Cl-terminated Si(001)-(2×1) with one subsurface C atom directly below the reaction site, reaction SiCl2(g) + Cl* → SiCl3* (insertion in a surface bond) at a surface Si atom, 2.36 nm² cell / transition-state theory on HSE06-D3(BJ)//r2SCAN+rVV10 (remark: not checked against measurements) / log10 of the rate of crossing the barrier in s⁻¹ (from the gas at 1 Torr, per free site, 400 °C) 1.4 / log10 of the rate of crossing the barrier in s⁻¹ (from the gas at 1 Torr, per free site, 600 °C) 1.4 / log10 of the rate of crossing the barrier in s⁻¹ (from the gas at 1 Torr, per free site, 800 °C) 1.4 / log10 of the rate of crossing the barrier in s⁻¹ (from the gas at 1 Torr, per free site, 1000 °C) 1.5 / log10 of the rate constant of crossing the barrier in s⁻¹ (from the adsorbed state, 400 °C) 9.5 / log10 of the rate constant of crossing the barrier in s⁻¹ (from the adsorbed state, 600 °C) 9.9
Ge(GeH$_3$)(OH)$_2$-GeH$_3$ + HCl reaction in water (Ge-Ge cleavage, Ge cluster model), 3 further explicit waters, etchant at 1 mol/L, its parts already together, an alternative to the lowest path found, direct path with no adduct / LC-ωPBE-D3(BJ)/SMD//B3LYP-D4 (remark: this method missed its lab check; ωB97M-V's barriers for Ge and SiGe are far above those from measured etch rates) / Gibbs energy barrier at 25 °C (largest rise from the reactants or any minimum reached first) 144.7 kJ/mol
an O vacancy near the interface of amorphous HfO2 on amorphous Al2O3, 4.2 Å into the amorphous Al2O3 from interface 2, at a site bonded to 3 Al / HISS (remark: one site in one model; a nearby site is lower; a lower state of another sort isn't counted; a lower structure may be missing; the same calculation in HSE06 missed its lab check) / effective correlation energy U (charge +1) -1.36 eV
the gas-phase reaction Ru(PhEt)(chd) → Ru(PhEt) + chd, PhEt: ethylbenzene, chd: 1,3-cyclohexadiene / r2SCAN-D4//PBE0-D3(BJ) (remark: not checked against measurements) / reaction enthalpy at 298 K 360.6 kJ/mol
thermal ALD of CuAl2 on Al-terminated θ-CuAl2(001) from Cu(hfac)2, then AlCl3, then H2, doses: 10 Pa for 2 s then 100 Pa for 10 s then 100 Pa for 10 s, with 5 s purges, hfac: hexafluoroacetylacetonate / a mean-field microkinetic model on RPBE//rev-vdW-DF2 (worse than guessing on published processes) (remark: this model missed its lab check; the precursor already loosens a ligand as it lands; the model has no sink for the precursor's carbon, so any that stays limits growth; saturation is unsure, as dense layers rebuild the surface; no growth of CuAl2; that may be false, as this functional puts deposition too far uphill; not yet steady) / net Al growth per cycle (400 °C) -0.048 atoms/nm² / net Cu growth per cycle (400 °C) -0.024 atoms/nm²
an isolated pair of neutral Li and Al atoms, lowest electronic state found, head-on collision, by centre-of-mass energy / scalar-relativistic LDA (remark: not checked against measurements) / distance of closest approach (at 1 eV) 1.728 Å / distance of closest approach (at 3 eV) 1.488 Å / distance of closest approach (at 10 eV) 1.125 Å / distance of closest approach (at 30 eV) 0.825 Å / distance of closest approach (at 100 eV) 0.574 Å / distance of closest approach (at 300 eV) 0.3723 Å
a free-standing (111) film of 5 cation layers cut from monoclinic (P21/c) HfO2, 2×1 cell, bare / one-shot HSE06 on r2SCAN+rVV10 orbitals and geometries (remark: this method missed its lab check; the k-mesh can miss a band edge) / ionisation energy (from the bulk band edge, mean of both faces) 8.10 eV
gaseous GaH(OMe)⁻, singlet, anion of: hydrido(methoxo)gallium / ωB97X-D3(BJ) / Hirshfeld charge on the Ga atom -0.23 e / Hirshfeld charge on the lone H on the central Ga -0.27 e / Hirshfeld charge on the methoxo ligand -0.51 e
O⁻ formation from gaseous AsOCl$_2$ by electron-induced ion-pair dissociation, leaving AsCl$_2$⁺ / ωB97M-V//ωB97X-D3(BJ) (remark: not checked against measurements) / thermochemical threshold energy at 0 K 10.33 eV
methyl-functionalized amorphous SiO$_2$ (model of SiOCH) with 2.8 Si-CH$_3$/nm² and 1.4 OH/nm², (benzene)(1,3-cyclohexadiene)ruthenium adsorbed, 1.45 nm² cell / transition-state theory on optB88-vdW//r2SCAN+rVV10 (remark: not checked against measurements; one patch of a glass that a learned potential made; the slab may have a lower form) / Arrhenius activation energy of molecular desorption (250 °C) 0.84 eV / log10 of the rate constant of molecular desorption in s⁻¹ (150 °C) 8.0 / log10 of the rate constant of molecular desorption in s⁻¹ (250 °C) 10.0 / log10 of the rate constant of molecular desorption in s⁻¹ (350 °C) 11.2 / log10 of the rate constant of molecular desorption in s⁻¹ (450 °C) 12.2
amorphous In-Ga-Zn oxide (In:Ga:Zn = 2:3:1), In atom (bonded to 5 O; 3.47 Å from the defect) at an O vacancy holding one H (charge -1; as H on metal; the missing O was bonded to 2 In and 1 Ga; nearest metals Ga at 1.8 Å, In at 2.2 Å, In at 2.2 Å, Ga at 3.4 Å and In at 3.5 Å) / HSE06 on r2SCAN geometries (remark: such values missed their lab check, which had only other elements; a learned potential made the glass; it may ionize in a larger cell; metals trap two of the electrons, and in HSE06 such forms are almost never as stable as charge +1; includes a lasting rearrangement of the glass) / quadrupole coupling C_Q of ¹¹⁵In -273 MHz
wurtzite Al0.75Sc0.25N with Zr on 12.5% of the cation sites and compensating vacancies on 4.17% of the cation sites, stress-free, one quasi-random Al28Sc12Zr6N48 cell, uniform polarization reversal through the layered hexagonal structure / r²SCAN (remark: not checked against measurements) / switching barrier 84.4 meV per formula unit / energy of the reversed state relative to the start, with the dopants left in place 27.5 meV per formula unit / spontaneous polarization (half the charge switched along c) 91.9 μC/cm²
In on Sn's site in free-standing monolayer 1T-SnS2 / dielectric-dependent range-separated hybrid r2SCAN (remark: such values missed their lab check) / transition level above valence band (+1/-1) 1.38 eV / transition level below conduction band (+1/-1) 2.21 eV / transition level relative to the vacuum level (+1/-1) -6.65 eV
Ru(acac)3* → Ru(CH$_3$C(O)CHC(CH$_2$)O)(acac)2* + H* on Ru(10$\bar{1}$1), acac: acetylacetonate / harmonic transition-state theory on rev-vdW-DF2 (remark: this method missed its lab check on barriers; the barrier may be far too high, as the path may not begin at the reactant's lowest pose) / log10 of the reaction probability per collision from the gas (300 °C) 0.0
Y-doped wurtzite GaN with Y on 16.7% of cation sites, (0001) film at -3% biaxial strain, one quasi-random Ga40Y8N48 cell / r²SCAN (remark: not checked against measurements) / longitudinal sound speed along c at open circuit 7.50 km/s
a-In–Ga–Zn–O with cation ratio In:Ga:Zn = 1:2:1, O atom (bonded to 2 Ga and 1 Zn; 2.77 Å from the defect) at interstitial H (charge -1; as H on metal; nearest metals Zn at 1.7 Å, Ga at 1.9 Å, Ga at 2.5 Å, Ga at 2.8 Å and Zn at 3.1 Å) / HSE06 on r2SCAN geometries (remark: such values missed their lab check; a learned potential made the glass; usually not the lowest form at this charge; includes a lasting rearrangement of the glass) / quadrupole coupling C_Q of ¹⁷O 5.37 MHz